PET-MAD-S 1.6 (machine-learned potential) run on Pt2CdIn3Zn2 (I4mm, tetragonal) finished: highest phonon frequency at q = 0 for the cell used in the calculation = 221.1 cm⁻¹, energy relative to the composition-weighted average of PtCd2Zn and PtIn2Zn in their P4/mmm forms = -23.78 meV per atom
LDA run on CsRbSnI6 (F-43m, cubic) finished: highest phonon frequency at q = 0 for the cell used in the calculation = 160.2 cm⁻¹